clean Mo(110) surface versus an a-SiO2 surface with 4.1 OH groups per nm², initial uptake of WF6 with no inhibitor, precursor pressure of 10 Pa
functional: transition-state theory on rev-vdW-DF2//r²SCAN+rVV10 (no better than guessing on published processes)
remark: this method missed its lab check on sticking probabilities; first steps on ideal surfaces, not a film's selectivity; one patch of a glass that a learned potential made; the slab has a lower form; this approach missed its lab check on selectivity; uptake on Mo(110) may be too high
log10 of the uptake rate on Mo(110) over that on SiO2 (250 °C): 7.2
log10 of the uptake rate on Mo(110) over that on SiO2 (400 °C): 6.7